Simulation summary

r²SCAN+rVV10 predicts that one NH3 molecule in a-SiCN:H with 39 at.% H (modeled as Si<sub>36</sub>N<sub>22</sub>C<sub>28</sub>H<sub>54</sub>) (at one cell's lowest site, centred 2.51 Å from the nearest atom of the undisturbed glass, closest contact H to H 2.26 Å, at rest) (remark: the glass is a bond-switching model) has a harmonic wavenumber of the guest with the glass held still (7th highest mode) of 340 cm-1, a harmonic wavenumber of the guest with the glass held still (8th highest mode) of 230 cm-1, a harmonic wavenumber of the guest with the glass held still (9th highest mode) of 180 cm-1, a harmonic wavenumber of the guest with the glass held still (10th highest mode) of 140 cm-1, a harmonic wavenumber of the guest with the glass held still (11th highest mode) of 110 cm-1 and a harmonic wavenumber of the guest with the glass held still (12th highest mode) of 100 cm-1. HISS + transition-state theory with a kT/h prefactor predicts that regular O site near the interface between amorphous InGa<sub>3</sub>Zn<sub>2</sub>O<sub>8</sub> and amorphous HfO<sub>2</sub> on top of it (0.9 Å into the amorphous HfO2 from interface 2, total charge +1, reaction: O-H → H on another O, sought towards the channel's middle) (remark: one path at one site in one model; not checked against measurements) has a log10 of the zero-point-corrected reverse rate per second (at 125 °C) of 4.8 and a log10 of the zero-point-corrected reverse rate per second (at 400 °C) of 8.3. HSE06 on r²SCAN geometries predicts that an O atom (bonded to 3 Ga; 2.61 Å from the defect) at an O vacancy holding one H (charge -1; as H on metal; the missing O was bonded to 3 Ga; nearest metals Ga at 1.7 Å, Ga at 1.8 Å, Ga at 2.5 Å, Ga at 3.0 Å and Ga at 3.7 Å) in amorphous Ga<sub>2</sub>O<sub>3</sub> (remark: such values missed their lab check; a learned potential made the glass; metals trap two of the electrons, and in HSE06 such forms are almost never as stable as charge +1; the sign means little, as η is near 1) has a quadrupole coupling C_Q of ¹⁷O of 3.04 MHz. DLPNO-CCSD(T)/CBS//B3LYP-D4 plus ωB97M-V/SMD solvation predicts that the aqueous cleavage of the Ge-O bond of GeH3-OH by HF with H3O⁺ (3 further explicit waters, etchant at 1 mol/L, its parts already together, associative path) (remark: this method missed its lab check; in ωB97M-V/SMD it lies below a neighboring minimum, so is no barrier from that side) has a Gibbs energy of the first transition state relative to the separated reactants (Ge-F forms and H transfer, 25 °C) of 15.6 kJ/mol. r²SCAN+rVV10 gives Au on Pt's site beside a vacancy of Se in free-standing monolayer 1T-PtSe2 a most stable charge with Fermi level in mid gap of 0.00 e. rev-vdW-DF2//r²SCAN+rVV10 predicts that the reaction Li(C2H5)* → Li vacancy + Li(C2H5)(g) at a top Li atom (originally bonded to 5 F) on LiF(100) (1.18 nm² cell) (remark: not checked against measurements) has a desorption energy of the etch product of 2.80 eV. BEEF-vdW on rescaled rev-vdW-DF2 geometries gives the Br_Si defect 1.4 Å beneath the Si-terminated MnP-type RhSi(011) surface (axes b < a < c) (remark: the same calculation in rev-vdW-DF2 missed its lab check on pure metals; metastable, as the impurity lies over 1 eV lower away from the site) a substitution energy (Br taken from gaseous HBr minus ½ H2, Si returned to solid Si) of 3.17 eV. transition-state theory on optB88-vdW//r²SCAN+rVV10 gives MoO2Cl2 adsorbed on a full inhibitor layer of 1-hexyne (bound by BuCCH → C6H9* + ½ H2; 5.9 per nm²), less one molecule per cell, on bare Mo(110) surface (1.54 nm² cell, gas at 10 Pa) (remark: not checked against measurements; it binds more strongly between the inhibitors; with estimated vibrations) a log10 of the equilibrium fractional coverage by the intact molecule, ignoring reactions (400 °C) of -7.9. ωB97M-V/C-PCM//B3LYP-D4 with no outer waters gives the substitution step from [Si(OH)<sub>4</sub>] + C<sub>2</sub>H<sub>6</sub>O<sub>2</sub> to [Si(C<sub>2</sub>H<sub>5</sub>O<sub>2</sub>)(OH)<sub>3</sub>] + H<sub>2</sub>O in water (ligand, in any protonation state: ethylene glycol) (remark: not checked against measurements, and ωB97M-V/SMD's mean absolute error on binding constants is 8.1 log units) a log10 of the equilibrium constant at 25 °C of -1.4. ωB97M-V//ωB97X-D3(BJ) gives gaseous c-C4H2F6 (name: 1,1,2,2,3,3-hexafluorocyclobutane) a change in the cation's energy on relaxing from the neutral's geometry (the cation is rearranged) of -1.16 eV. ωB97M-V/C-PCM//B3LYP-D4 predicts that the aqueous cleavage of the Si-Ge bond of Si(OSiH3)2(GeH3)-GeH3 (a cluster model of SiGe under its native oxide) by water (3 further explicit waters, in pure water, direct path with no adduct) (remark: this method missed its lab check; ωB97M-V's barriers for Ge and SiGe are far above those from measured etch rates) has a Gibbs energy barrier at 25 °C (largest rise from the reactants or any minimum reached first) of 81.0 kJ/mol and a log10 of the Eyring rate per bond in s⁻¹ (25 °C, in pure water) of -1.4. r²SCAN+rVV10 gives antipolar orthorhombic (Pbca) ZrO2 with Gd on 12.5% of the cation sites and Ta on 12.5% of the cation sites (stress-free, one quasi-random Zr24Gd4Ta4O64 cell) (remark: not checked against measurements) a shortest edge of the pseudocubic cell of 5.057 Å, a middle edge of the pseudocubic cell of 5.110 Å and a longest edge of the pseudocubic cell of 5.271 Å. r²SCAN+rVV10//rev-vdW-DF2 predicts that the reaction Al(CH3)3Cl* + TiCpCl2* → Ti(CH3)CpCl2* + Al(CH3)2Cl* on Al-terminated γ-TiAl(110) (remark: the same calculation in rev-vdW-DF2 missed its lab check; the energy of spin polarization is rev-vdW-DF2's; a lower minimum lies just before the saddle; only an estimate, as no saddle converged; the slab's lower magnetic state isn't used) has an activation barrier from the separately adsorbed reactants of 1.67 eV. LC-ωPBE-D3(BJ)/SMD//B3LYP-D4 predicts that the aqueous silicon nitride etch step in which water breaks the Si-N bond of the model cluster SiF<sub>3</sub>-N(SiH<sub>3</sub>)<sub>2</sub> with the help of F⁻ (3 further explicit waters, etchant at 1 mol/L, associative path) (remark: this method missed its lab check) has a Gibbs energy of the reactant complex relative to the separated reactants (25 °C) of 40.9 kJ/mol, a Gibbs energy of the first intermediate relative to the separated reactants (adduct, 25 °C) of -27.3 kJ/mol, a Gibbs energy of the second transition state relative to the separated reactants (Si-O forms, 25 °C) of -6.6 kJ/mol, a Gibbs energy of the second intermediate relative to the separated reactants (adduct, 25 °C) of -14.8 kJ/mol, a Gibbs energy of the third intermediate relative to the separated reactants (adduct, 25 °C) of 24.9 kJ/mol and a Gibbs energy of the fourth transition state relative to the separated reactants (Si-F breaks and H transfer, 25 °C) of 35.2 kJ/mol. CCSD(T)//ωB97X-D3(BJ) predicts that the gas-phase electron-impact dissociative ionization ClOF + e⁻ → F⁺ + ClO + 2e⁻ (remark: not checked against measurements) has a thermochemical threshold energy at 0 K of 18.87 eV. RPBE on rescaled r²SCAN geometries predicts that the N_i–S_Cu defect pair in Cu (copper) in Fm-3m (108-site supercell, 2.74 Å apart, sharing no host neighbours, N beside 5 Cu) (remark: not checked against measurements) has a binding energy (positive if they attract) of -0.138 eV. r²SCAN+rVV10 gives anatase TiO2 with 1 Ga for Ti and 1 interstitial Li in 8 formula units (lowest arrangement found, stress-free, space group P222) (remark: not checked against measurements) an effective coordination number of Ga of 6, a largest displacement of Ga from its ideal site of 0.00 Å, a largest displacement of O from its ideal site of 0.06 Å, a mean bond length of Li of 1.888 Å, a shortest bond of Li of 1.887 Å and an effective coordination number of Li of 4. ωB97M-V//ωB97X-D3(BJ) predicts that gaseous GeFCl2 (name: dichlorofluorogermyl radical) has a change in the cation's energy on relaxing from the neutral's geometry of -1.23 eV and a change in the anion's energy on relaxing from the neutral's geometry of -0.93 eV. PBE0-D3(BJ)/SMD//B3LYP-D4 with no outer waters predicts that the aqueous conversion of [Cu(N2H4)(H2O)5]²⁺ (octahedral, doublet, ligand bound by 1 amine N) to [Cu(N2H4)(H2O)3]²⁺ (square planar, doublet, ligand bound by 1 amine N) (balanced by liquid water; ligand, in any protonation state: hydrazine) (remark: not checked against measurements) has a standard Gibbs energy change at 25 °C of 16.1 kJ/mol. rev-vdW-DF2 predicts that the band of the antisymmetric deformation of CH3 bonded to Si (2 modes per cell) at the reacting site after the step SiH3CH3(g) → SiH2CH3* + H* (at neighbouring atoms of two dimers in one row (bare Si and bare Ge)) on silicon (001) (clean, 2x1 reconstruction) (2.4 nm² cell) (remark: the product may have lower forms) has a harmonic wavenumber (intensity-weighted mean) of 1396 cm-1. r²SCAN+rVV10 gives one triplet O2 molecule in a-SiO<sub>2</sub> (at one cell's bottleneck, in a ring of 9 Si and 9 O atoms, centred 2.25 Å from the nearest atom of the undisturbed glass, closest contact O to O 2.56 Å) (remark: not checked against measurements; a learned potential made the glass; the search can miss sites where the gas takes an electron or reacts) a barrier to permeation (highest point of the easiest path through the glass, relative to the free gas) of 0.57 eV, a barrier to diffusion (highest point of the easiest path through the glass, relative to the lowest site) of 0.87 eV and a zero-point correction to the barrier to permeation of 0.05 eV. rev-vdW-DF2 predicts that CHCHNH<sub>2</sub> adsorbed on the (111) facet of NiSi<sub>2</sub> with Si as the terminating layer has a shortest bond from adsorbate C to surface Si of 1.84 Å, a C-H bond length within the adsorbate of 1.09 Å, a C-C bond length within the adsorbate of 1.36 Å, a C-N bond length within the adsorbate of 1.36 Å and a longest N-H bond length within the adsorbate of 1.02 Å. B2GP-PLYP-D3(BJ)//ωB97X-D3(BJ) gives the gas-phase dissociative electron attachment e⁻ + SiH2(OSiMe3) → SiH2⁻ + OSiMe3 (remark: not checked against measurements) a thermochemical threshold energy at 0 K of 3.62 eV. HSE gives rhodium on the gallium site (RhGa) in InGaZnO<sub>4</sub> (IGZO) in P2/m (with its cations ordered, in its lowest form at each charge) (remark: the supercell may bias an open shell's anisotropy; not checked against measurements) a lowest principal value of the elastic dipole (positive if it expands the crystal) (charge +1, Fermi level at the valence band top) of 2.5 eV, a middle principal value of the elastic dipole (positive if it expands the crystal) (charge +1, Fermi level at the valence band top) of 6.4 eV and a highest principal value of the elastic dipole (positive if it expands the crystal) (charge +1, Fermi level at the valence band top) of 6.7 eV. PBEsol ΔSCF on r²SCAN+rVV10 geometries predicts that a Hf atom (in H6HfN3; bonded to 3 N, and to 3 N of the surface) of the adsorbed product of the step N-HfCl(NH2)2* + NH3 → N-Hf(NH2)3* + HCl (earlier: HfCl4 binds at N-H and loses Cl as HCl, then NH3 replaces the grafted group's Cl with NH2, releasing HCl (twice)) on (0001) surface of β-Si<sub>3</sub>N<sub>4</sub> with NH<sub>2</sub> and NH coverages of 6.0 and 6.0 nm⁻² (coverage 0.67 per nm²) (remark: not checked against measurements; the product may have lower forms; less sure for a transition metal in a compound) has a core-level Hf 4f7/2 binding-energy shift (relative to Hf bonded to 4 Cl in gaseous HfCl4) of -5.03 eV. optB88-vdW//rev-vdW-DF2 predicts that the reaction 1/2 [RhCl(CO)2]2(g) + 1/2 chd(g) → Rh(s) + 1/2 C6H6(g) + 2 CO(g) + HCl(g) (chd: 1,3-cyclohexadiene) (remark: this method missed its lab check, putting depositions too far uphill) has an electronic reaction energy of 1.51 eV, a reaction free energy with each gas at 1 bar (200 °C) of -0.32 eV, a reaction free energy with each gas at 1 bar (300 °C) of -0.66 eV and a reaction free energy with each gas at 1 bar (400 °C) of -0.99 eV. unimolecular rate theory on PBE0-D3(BJ) gives gaseous Al(N(CH3)2)Cl2 (10 Pa in 100 Pa of N2) (remark: the same calculation in ωB97M-V missed its lab check on main-group rates) a log10 of the total one-step unimolecular decomposition rate in s⁻¹ (100 °C) of -9.1, a log10 of the total one-step unimolecular decomposition rate in s⁻¹ (200 °C) of -4.3, a log10 of the total one-step unimolecular decomposition rate in s⁻¹ (300 °C) of -1.2, a log10 of the total one-step unimolecular decomposition rate in s⁻¹ (400 °C) of 1.0 and a temperature at which the total one-step unimolecular decomposition rate reaches 0.01 s⁻¹ of 270 °C. r²SCAN-D4//ωB97X-D3(BJ) predicts that the gas-phase DEA reaction SnI<sub>4</sub> + e⁻ → SnI<sub>3</sub> + I⁻ (remark: not checked against measurements) has a thermochemical threshold energy at 0 K of -0.85 eV. r²SCAN+rVV10 predicts that lanthanum-doped wurtzite AlN (16.7% of cation sites) with dopants filling consecutive basal planes in turn (stress-free, Al40La8N48 cell) (remark: not checked against measurements) has a lattice constant a of 3.222 Å and a lattice constant c of 5.289 Å. ωB97M-V//ωB97X-D3(BJ) predicts that the gas-phase ion-pair formation e⁻ + GaMe2(SiMe3) → GaMe(SiMe3)⁺ + CH3⁻ + e⁻ (remark: not checked against measurements) has a thermochemical threshold energy at 0 K of 8.48 eV. HSE06 (relaxed in HSE06) + transition-state theory with r²SCAN prefactors predicts that interstitial H in a non-crystalline In-Ga-Zn mixed oxide (In:Ga:Zn = 1:3:2 by moles of metal) (168-atom sample no. 1) (remark: a learned potential made the glass; the activation energy is too high, to judge by measurements) has a log10 of the defect's diffusivity in cm²/s (at 100 °C, Fermi level at the conduction band minimum, with trapping at charge -1) of -19.8, a log10 of the defect's diffusivity in cm²/s (at 200 °C, Fermi level at the conduction band minimum, with trapping at charge -1) of -15.8, a log10 of the defect's diffusivity in cm²/s (at 300 °C, Fermi level at the conduction band minimum, with trapping at charge -1) of -13.2 and a log10 of the defect's diffusivity in cm²/s (at 400 °C, Fermi level at the conduction band minimum, with trapping at charge -1) of -11.4. r²SCAN with semicore states gives an O atom (bonded to 2 Ga and 1 Zn at 1.87 to 2.05 Å) in amorphous In-Ga-Zn oxide (In:Ga:Zn = 2:1:2) (defect-free, quenched sample 2) (remark: such values missed their lab check; a learned potential made the glass) a quadrupole coupling C_Q of ¹⁷O of 4.40 MHz.